Computed values

r2SCAN gives Ga2 Nb1 V2 in P4/mbm (-1.6% uniaxial strain along [110]) a lattice parameter along the a axis of 6.743 angstrom, a cell parameter along the c axis of 3.252 angstrom, a density ρ of 7.507 g/cm3, a ⟨dNN⟩ of 2.493 angstrom, a minimum distance from Nb to its nearest neighbors of 2.645 angstrom and a distance from niobium to the furthest atom in its first coordination sphere of 3.252 angstrom.
r2SCAN predicts that Au1 Mn4 Ta1 in F-43m has an average DOS within approximately ±0.2 eV of the Fermi level of 0.469 states/eV per atom, a degree of spin polarisation around EF of -2.15 % and a maximum local spin moment of 3.541 μB.
LDA+U predicts that SnGeO4 in Cm has an electron band mass of 0.22 m₀.
LDA gives Ag1 Fe1 Ga2 Rh4 in P4/mmm an average DOS within approximately ±0.2 eV of the Fermi level of 0.543 states/eV per atom, a degree of spin polarisation around EF of -6.56 %, a maximum local spin moment of 3.022 μB, an E_MCA (positive: easy axis, negative: easy plane) of -0.077 meV atom⁻¹, an E_MCA/V (easy axis positive) of -0.900 MJ/m³ and a M_orb for the most magnetic atomic species of 0.095 μB.
r2SCAN+rVV10 gives Cr1 S1 Se1 in P3m1 (on the lattice of VSeS) a ⟨dNN⟩ of 2.370 angstrom and a mean distance between the chromium site and the 6 closest atoms of 2.405 angstrom.
AK13 gives Al1 Cl6 Fr2 K1 in Fm-3m a directionally averaged long-wavelength refractive index of 1.528 and a linear birefringence (e-ray index minus o-ray index) of 0.000.
LDA gives Ge1 Ir1 Mn1 Mo1 in F-43m a net magnetization of 0.53 μ_B/atom.
PBEsol gives Cd1 Pb3 S4 in P4/mmm a computed E_gap of 0.00 eV.
r2SCAN gives Pb2CdSSe2 in I4mm (-0.8% biaxial strain in the (001) plane) an atomic volume of 26.3 Å3/atom.
HSE06 gives Nb2 Ta5 Ti1 in Imm2 a computed E_gap of 0.00 eV.
PBEsol predicts that Cs3 F1 H2 in Fmmm has an atomic volume of 28.7 Å3/atom.
r2SCAN gives Ag1 H4 K3 in Imm2 a computed Eg^dir of 2.597 eV.
PET-OMat-S (machine-learned potential) gives HfTaO4 in C2/m (remark: without LO-TO splitting) a maximum zone-center phonon frequency (no LO-TO splitting) of 840 cm^-1.
PBEsol predicts that C1 Ge3 Sn2 in P3m1 has a ΔEf of 0.41 eV atom⁻¹.
HSE06+D3 gives Ca1 P1 S3 in R-3 (+1.5% uniaxial strain along [1-100]) a computed E_gap of 3.86 eV.
HSE06 predicts that Al1 In3 N5 Sc1 in Imm2 has a distance from nitrogen to the furthest atom in its first coordination sphere of 2.154 angstrom.
HLE17 predicts that GaAlSTeSe in P1 (P1 order with 36% unlike pairs) has a computed E_gap of 2.49 eV.
PBEsol gives LiNbO2 in P63/mmc (+1.5% uniaxial strain along [1-100]) a mh* (harmonic average over directions) of 0.618 m₀, an energy relative to the unstrained structure of 2.427 meV atom⁻¹ and an applied uniaxial stress (σ > 0 for tension) of 5.862 GPa.
r2SCAN+D3(BJ) gives C22H12Se2 in P1 (remark: doubtful: the cell isn't fully relaxed) a mh* (harmonic average over directions) of 1.640 m₀.
r2SCAN predicts that Co1 O4 V1 in Cmmm (remark: doubtful) has an average DOS within approximately ±0.2 eV of the Fermi level of 0.359 states/eV per atom.
HSE06 predicts that Ge1 Mn2 Rh3 in P-3m1 (at 6 GPa) has a computed E_gap of 0.00 eV.
LDA predicts that Li3Ba2SrAsSb2 in Amm2 (remark: doubtful: it includes the strain energy of another functional's geometry) has a ΔEf of -1.01 eV atom⁻¹.
PBEsol predicts that Gd1 Ge1 Ni1 in P6_3/mmc has a ΔEf of -0.78 eV atom⁻¹.
SevenNet-0 (machine-learned potential) gives Sc2Ni3 in Cmce a bulk elastic modulus of 111 GPa.